First-principles data

Compound  Space group  Theory  Result
tetragonal Y5Zn2Sb (yttrium zinc antimonide)  I4/mcm, tetragonal  r2SCAN meta-GGA  shortest Y–Zn distance 3.00 Å; shortest Y–Sb distance 3.21 Å
monoclinic Pt-In-Ga compound Pt3In2Ga2  C2/m, monoclinic  r2SCAN meta-GGA  shortest Pt–Ga distance 2.53 Å; shortest Pt–In distance 2.70 Å
orthorhombic Ta2Rh5Ge (tantalum rhodium germanide)  Pbam, orthorhombic  r2SCAN meta-GGA  shortest Rh–Ge distance 2.52 Å; shortest Ta–Rh distance 2.67 Å
triclinic Pt5Ge (platinum germanide)  P-1, triclinic  r2SCAN meta-GGA  shortest Pt–Ge distance 2.50 Å
AgTa4S8  P63/mmc  r2SCAN meta-GGA  shortest Ta–S distance 2.45 Å; shortest Ag–S distance 2.68 Å
orthorhombic Rb3SI  Pnma, orthorhombic  r2SCAN+rVV10  shortest Rb–S distance 3.13 Å; shortest Rb–I distance 3.62 Å
monoclinic La3AsO3  C2/m, monoclinic  r2SCAN meta-GGA  shortest La–O distance 2.32 Å; shortest La–As distance 3.19 Å
Sr6In5Ga  Cmmm  r2SCAN meta-GGA  shortest Sr–Ga distance 3.43 Å; shortest Sr–In distance 3.46 Å